Simulation summary

| compound | space group | system | theory | remark | result |
|---|---|---|---|---|---|
| diamond cubic Si | Fd-3m | Bi on Si's site, in its lowest form at each charge | r²SCAN | - | isotropic principal value of the elastic dipole (positive if it expands the crystal) (charge 0) 8.3 eV |
| amorphous InGaZnO4 (cooled at 3 K/ps) | - | 96 O atoms, defect-free, quenched sample 3 | r²SCAN | such values missed their lab check; a learned potential made the glass | mean size of the quadrupole coupling C_Q of ¹⁷O (over all) 3.66 MHz; mean size of the quadrupole coupling C_Q of ¹⁷O (over the 44 bonded to 3 metals) 4.64 MHz; mean size of the quadrupole coupling C_Q of ¹⁷O (over the 52 bonded to 4 metals) 2.83 MHz |
| SiHCH3(ads) → CH3(ads) + SiH(ads) on Si-terminated t-WSi2(112) | - | - | r2SCAN+rVV10//rev-vdW-DF2 | not checked against measurements | reaction energy (each species adsorbed separately) -0.31 eV |
| AlMe2Cl adsorbed on fluorinated α-Al2O3(0001), with 15.3 bridging F per nm² | - | associative (non-dissociative) adsorption at 0.73 nm⁻² | rev-vdW-DF2//r2SCAN+rVV10 | not checked against measurements; counts from the monomer, though the vapour can be largely dimers | adsorption energy (negative if bound) -0.35 eV |
| monoclinic HfO2 | - | H–C defect pair (H_{i}–C_{O}), charge -1, on the O site with 4 Hf at 2.14 to 2.25 Å, atom: C with 1 H at 1.11 Å, 4 Hf at 2.16 to 2.25 Å and 4 O at 2.65 to 2.77 Å, part of the defect | PBEsol ΔSCF on r2SCAN geometries | such values missed their lab check | core-level C 1s binding-energy shift (relative to interstitial C at charge +4) -10.44 eV |
| the gas-phase dissociation ZnMe(NC4H8) → ZnMe + NC4H8 | - | ligand: pyrrolidino | B2GP-PLYP-D3(BJ)//ωB97X-D3(BJ) | not checked against measurements | bond dissociation energy at 0 K 2.96 eV |
| α-quartz SiO2 | P3221 | interstitial O next to interstitial O, in its lowest form at each charge | DD-r2SCAN | not checked against measurements | relaxation volume (charge -2, Fermi level at the valence band top) 36.8 Å³; relaxation volume (charge -2, Fermi level at the conduction band bottom) -4.5 Å³; slope of the formation energy with tensile biaxial strain in the (001) plane (charge -2, Fermi level at the valence band top) -169 meV/%; slope of the formation energy with tensile strain under uniaxial stress along [100] (charge -2, Fermi level at the valence band top, minimum over orientations) -112 meV/%; slope of the formation energy with tensile strain under uniaxial stress along [100] (charge -2, Fermi level at the valence band top, maximum over orientations) -42 meV/% |
| iron at the Σ5 (310)[001] symmetric tilt grain boundary in bcc molybdenum | - | substitutional at a Mo site 1.2 Å from the GB plane, one solute per 0.78 nm² | r²SCAN | this method missed its lab check | segregation energy from a substitutional site in bulk Mo (negative if bound) -0.26 eV |